Task: estimate the HSE06 on r2SCAN+rVV10 geometries result for polar Pca2₁ ZrO₂ containing Ga on 12.5% of cation sites together with compensating O-site vacancies on 3.12% of O sites (clamped to the polar phase's (111) plane at +2% biaxial strain, in its own lowest orientation, one quasi-random Zr28Ga4O62 cell) (remark: not checked against measurements; the best-oriented polar phase is strongly distorted).
Answer: calculated bandgap (counting any defect levels) 5.2 eV

Q: What does HSE06 give for polar Pca2₁ ZrO₂ containing Ho on 18.8% of cation sites together with compensating O-site vacancies on 4.69% of O sites (stress-free, one quasi-random Zr26Ho6O61 cell) (remark: not checked against measurements; the polar phase is strongly distorted; a more distorted form of the stress-free polar phase is lower; 4f levels left out)?
A: The calculated bandgap (counting any defect levels) is 5.0 eV.

Q: What does rev-vdW-DF2 with spin-orbit coupling give for a parallel bilayer of CdCl2 in AbC AbC stacking (sites lettered from the bottom, anions in capitals) (remark: not checked against measurements)?
A: The calculated bandgap is 3.6 eV.

Task: estimate the LDA result for Ti-alloyed polar Pca2₁ HfO₂ with Ti on 12.5% of cation sites (clamped to the polar phase's (111) plane at 0% biaxial strain, in its own lowest orientation, one quasi-random Hf28Ti4O64 cell) (remark: not checked against measurements).
Answer: calculated bandgap (counting any defect levels) 3.0 eV

Task: estimate the rev-vdW-DF2 with spin-orbit coupling result for SnSSe (S-Sn-Se from the top) on ZrS₂ in the AbC AbC stacking (sites lettered from the bottom, anions in capitals, strained to a common lattice) (remark: not checked against measurements).
Answer: calculated bandgap 0.4 eV

Q: What does HSE06 on r2SCAN+rVV10 geometries give for antipolar orthorhombic (Pbca) Hf0.5Zr0.5O2 with Sc on 6.25% of the cation sites and W on 3.12% of the cation sites (stress-free, one quasi-random Zr15Hf14Sc2WO64 cell) (remark: not checked against measurements)?
A: The calculated bandgap (counting any defect levels) is 4.0 eV.

Q: What does HSE06 on r2SCAN+rVV10 geometries give for polar Pca2₁ Hf₀.₅Zr₀.₅O₂ containing Tm on 6.25% of cation sites together with compensating O-site vacancies on 1.56% of O sites (stress-free, one quasi-random Hf15Zr15Tm2O63 cell, uniform polarization reversal with the polar and spacer layers swapping roles) (remark: the band's highest image may be no saddle; 4f levels left out)?
A: The calculated bandgap (at the transition state) is 5.3 eV.

Task: estimate the LDA result for ZB Al₀.₇₅Sc₀.₂₅N:Si,C (4.17% of cations replaced by Si, 4.17% of anions by C) (stress-free, one quasi-random Al34Sc12Si2C2N46 cell) (remark: the same calculation in HSE06 missed its lab check).
Answer: calculated bandgap (counting any defect levels) 2.3 eV